InGaScN3 (space group I4mm, no. 107)
functional: r²SCAN
calculated direct band gap: 1.016 eV